Calculated properties

Within rev-vdW-DF2, H adatom on Ir(111) at an hfac precoverage of 2.5×10¹⁴ cm⁻² (1.61 nm² cell, hfac: hexafluoroacetylacetonate) is found to have a smallest bond length between H of the adsorbate and Ir of the surface of 1.60 Å.